Computed values

We ran evGW0@r2SCAN on AsSe2 (#12) and found that its computed electronic band gap is 1.09 eV.

When RhCo3 (#187) is calculated with WC, the computed electronic band gap is 0.00 eV.

We ran HSE06 on ScBiSe3 (P21/m) (remark: without LO-TO splitting) and found that its highest-frequency Γ mode without LO–TO splitting is 283 cm⁻¹.

We ran rev-vdW-DF2 on Hf2In2C (#166) ((0001) plane strained biaxially by +3%) and found that its V/N is 20.5 Å³/atom.

When Ti2PtNiSi2 (#160) (ε_[11-20] = +2.4%, uniaxial) is calculated with HSE12s (remark: doubtful: the result may have an error that comes from the set-up or the analysis), the threshold energy for strong absorption (10 per micrometer) is 1.771 eV, the power reflection coefficient at 589 nm is 52.20 %, the RI at 589 nm is 5.768, the Im(ñ) at 589 nm is 1.570, the RI at 193 nm is 2.076 and the Im(ñ) at 193 nm is 2.238.

We ran r2SCAN on Ti2InN (P63/mmc) (-2.4% uniaxial strain along [1-100]) and found that its DOS near EF (about ±0.2 eV) is 0.483 states/eV per atom, its ΔE vs. the undeformed cell is 6.400 meV/atom and its applied uniaxial stress (σ > 0 for tension) is -6.190 GPa.

We ran rSCAN on FeZr2Ga2 (P4/mbm) and found that its DOS near EF (about ±0.2 eV) is 0.632 states/eV per atom, its spin polarization P close to the Fermi level is -14.78 % and its maximum atom-resolved spin moment is 2.713 μB.

We ran BEEF-vdW on HfMn2Ga5 (#139) (AFM, alternating (110) planes) and found that its DOS near EF (about ±0.4 eV) is 0.540 states/eV per atom and its maximum atom-resolved spin moment is 2.827 μB.

When Ba3Sc2O7 (I4/mmm) is calculated with r2SCAN, the computed electronic band gap is 0.00 eV.

When Cu3CS4 (I-42m) (+0.5% uniaxial strain along [001]) is calculated with HISS, the ΔE vs. the undeformed cell is 0.117 meV/atom and the applied uniaxial stress (σ > 0 for tension) is 0.372 GPa.

We ran HSE06 on EuMg2Ge2 (I4/mmm) and found that its computed electronic band gap is 0.00 eV.

When Fe2CoPdNi4 (#123) (lattice fixed to that of Fe2PtPdNi4) is calculated with LDA, the DOS near EF (about ±0.2 eV) is 0.862 states/eV per atom, the spin polarization P close to the Fermi level is -62.98 %, the maximum atom-resolved spin moment is 2.987 μB, the magnetocrystalline anisotropy energy (positive for an easy axis) is 0.015 meV/atom, the MAE per unit volume (positive for easy-axis anisotropy) is 0.203 MJ/m³ and the orbital contribution to the magnetic moment of the most magnetic element is 0.072 μB.